Computed values

Nb2BN (space group Cmcm, no. 63) by phonons alone in r2SCAN, at 300 K -> mean free path of electrons at 300 K in r2SCAN, with any correction for spin-orbit coupling 8.0 nm, phonon-limited resistivity at 300 K in r2SCAN, with any correction for spin-orbit coupling 24.38 μΩ cm
In2Sc3Te6 (space group C2/m, no. 12) by the Boltzmann equation for a metal (on r2SCAN's electron-phonon coupling, with PBEsol's spin-orbit correction) -> mean free path of electrons at 300 K in r2SCAN, with any correction for spin-orbit coupling 5.6 nm, phonon-limited resistivity at 300 K 100.00 μΩ cm, resistivity at 300 K of a square wire 8 nm wide in r2SCAN, with any correction for spin-orbit coupling 130.0 μΩ cm, Drude lifetime of the electrons at 300 K in r2SCAN, with any correction for spin-orbit coupling 10.7 fs, ratio of the highest to the lowest resistivity by direction in r2SCAN, with any correction for spin-orbit coupling 1.17, phonon-limited resistivity at 300 K along the best direction in r2SCAN, with any correction for spin-orbit coupling 91.06 μΩ cm
PdZrSb (space group Pnma, no. 62) by the Boltzmann equation for a metal (on r2SCAN's electron-phonon coupling, with PBEsol's spin-orbit correction) -> mean free path of electrons at 300 K in r2SCAN, with any correction for spin-orbit coupling 3.5 nm, phonon-limited resistivity at 300 K in r2SCAN, with any correction for spin-orbit coupling 85.47 μΩ cm, resistivity at 300 K of a square wire 8 nm wide in r2SCAN, with any correction for spin-orbit coupling 83.9 μΩ cm, Drude lifetime of the electrons at 300 K in r2SCAN, with any correction for spin-orbit coupling 9.6 fs, ratio of the highest to the lowest resistivity by direction 2.05, phonon-limited resistivity at 300 K along the best direction 63.48 μΩ cm
Sc2MgSi2 (space group P4/mbm) by phonons alone in r2SCAN, at 300 K -> mean free path of electrons at 300 K in r2SCAN, with any correction for spin-orbit coupling 10.2 nm, phonon-limited resistivity at 300 K in r2SCAN, with any correction for spin-orbit coupling 29.42 μΩ cm
CuTi5Sb3 (space group P63/mcm, no. 193) by the Boltzmann equation for a metal (on r2SCAN's electron-phonon coupling, with PBEsol's spin-orbit correction) -> mean free path of electrons at 300 K in r2SCAN, with any correction for spin-orbit coupling 5.1 nm, phonon-limited resistivity at 300 K in r2SCAN, with any correction for spin-orbit coupling 48.66 μΩ cm, resistivity at 300 K of a square wire 8 nm wide in r2SCAN, with any correction for spin-orbit coupling 43.0 μΩ cm, Drude lifetime of the electrons at 300 K 15.5 fs, ratio of the highest to the lowest resistivity by direction in r2SCAN, with any correction for spin-orbit coupling 2.28, phonon-limited resistivity at 300 K along the best direction in r2SCAN, with any correction for spin-orbit coupling 30.45 μΩ cm
CePd5Ag2 (space group I4/mmm) by the Boltzmann equation for a metal (on r2SCAN's electron-phonon coupling, with PBEsol's spin-orbit correction) -> mean free path of electrons at 300 K in r2SCAN, with any correction for spin-orbit coupling 28.0 nm, phonon-limited resistivity at 300 K in r2SCAN, with any correction for spin-orbit coupling 22.72 μΩ cm, resistivity at 300 K of a square wire 8 nm wide in r2SCAN, with any correction for spin-orbit coupling 37.7 μΩ cm, Drude lifetime of the electrons at 300 K 63.1 fs, ratio of the highest to the lowest resistivity by direction in r2SCAN, with any correction for spin-orbit coupling 2.06, phonon-limited resistivity at 300 K along the best direction in r2SCAN, with any correction for spin-orbit coupling 14.91 μΩ cm
AlZr4Ge7 (space group I-4m2, no. 119) by phonons alone in r2SCAN, at 300 K -> mean free path of electrons at 300 K in r2SCAN, with any correction for spin-orbit coupling 13.9 nm, phonon-limited resistivity at 300 K 28.34 μΩ cm
Ag4Y3Ca (space group P4/mmm, no. 123) by phonons alone in r2SCAN, at 300 K -> mean free path of electrons at 300 K in r2SCAN, with any correction for spin-orbit coupling 7.1 nm, phonon-limited resistivity at 300 K 18.02 μΩ cm
Mg4Ag3 (space group I4/mmm) by phonons alone in r2SCAN, at 300 K -> mean free path of electrons at 300 K in r2SCAN, with any correction for spin-orbit coupling 25.0 nm, phonon-limited resistivity at 300 K in r2SCAN, with any correction for spin-orbit coupling 4.43 μΩ cm
Bi2ZnZr6 (space group P-62m, no. 189) by the Boltzmann equation for a metal (on r2SCAN's electron-phonon coupling, with PBEsol's spin-orbit correction) -> mean free path of electrons at 300 K in r2SCAN, with any correction for spin-orbit coupling 6.7 nm, phonon-limited resistivity at 300 K 44.62 μΩ cm, resistivity at 300 K of a square wire 8 nm wide in r2SCAN, with any correction for spin-orbit coupling 29.4 μΩ cm, Drude lifetime of the electrons at 300 K in r2SCAN, with any correction for spin-orbit coupling 16.9 fs, ratio of the highest to the lowest resistivity by direction in r2SCAN, with any correction for spin-orbit coupling 4.39, phonon-limited resistivity at 300 K along the best direction in r2SCAN, with any correction for spin-orbit coupling 21.66 μΩ cm
Ta3HfC4 (space group Pm-3m, no. 221) by the Boltzmann equation for a metal (on r2SCAN's electron-phonon coupling, with PBEsol's spin-orbit correction) -> mean free path of electrons at 300 K in r2SCAN, with any correction for spin-orbit coupling 4.3 nm, phonon-limited resistivity at 300 K in r2SCAN, with any correction for spin-orbit coupling 21.36 μΩ cm, resistivity at 300 K of a square wire 8 nm wide in r2SCAN, with any correction for spin-orbit coupling 27.5 μΩ cm, Drude lifetime of the electrons at 300 K 4.28 fs, ratio of the highest to the lowest resistivity by direction in r2SCAN, with any correction for spin-orbit coupling 1.00, phonon-limited resistivity at 300 K along the best direction in r2SCAN, with any correction for spin-orbit coupling 21.36 μΩ cm
Zn4Ca2Sr (space group Immm, no. 71) by phonons alone in r2SCAN, at 300 K -> mean free path of electrons at 300 K in r2SCAN, with any correction for spin-orbit coupling 5.1 nm, phonon-limited resistivity at 300 K in r2SCAN, with any correction for spin-orbit coupling 28.51 μΩ cm
ThCoGe2 (space group Cmcm) by the Boltzmann equation for a metal (on r2SCAN's electron-phonon coupling, with PBEsol's spin-orbit correction) -> mean free path of electrons at 300 K in r2SCAN, with any correction for spin-orbit coupling 5.8 nm, phonon-limited resistivity at 300 K 30.67 μΩ cm, resistivity at 300 K of a square wire 8 nm wide in r2SCAN, with any correction for spin-orbit coupling 33.8 μΩ cm, Drude lifetime of the electrons at 300 K in r2SCAN, with any correction for spin-orbit coupling 10.7 fs, ratio of the highest to the lowest resistivity by direction in r2SCAN, with any correction for spin-orbit coupling 3.60, phonon-limited resistivity at 300 K along the best direction in r2SCAN, with any correction for spin-orbit coupling 20.90 μΩ cm
NiY4S3 (space group P2/c, no. 13) by phonons alone in r2SCAN, at 300 K -> mean free path of electrons at 300 K in r2SCAN, with any correction for spin-orbit coupling 4.6 nm, phonon-limited resistivity at 300 K in r2SCAN, with any correction for spin-orbit coupling 92.51 μΩ cm
Ga2CaLi3 (space group C2/m, no. 12) by phonons alone in r2SCAN, at 300 K -> mean free path of electrons at 300 K in r2SCAN, with any correction for spin-orbit coupling 5.9 nm, phonon-limited resistivity at 300 K 39.60 μΩ cm
HfZr5N4 (space group C2/m) by the Boltzmann equation for a metal (on r2SCAN's electron-phonon coupling, with PBEsol's spin-orbit correction) -> mean free path of electrons at 300 K in r2SCAN, with any correction for spin-orbit coupling 3.4 nm, phonon-limited resistivity at 300 K 55.38 μΩ cm, resistivity at 300 K of a square wire 8 nm wide in r2SCAN, with any correction for spin-orbit coupling 44.0 μΩ cm, Drude lifetime of the electrons at 300 K in r2SCAN, with any correction for spin-orbit coupling 7.7 fs, ratio of the highest to the lowest resistivity by direction in r2SCAN, with any correction for spin-orbit coupling 3.19, phonon-limited resistivity at 300 K along the best direction in r2SCAN, with any correction for spin-orbit coupling 33.80 μΩ cm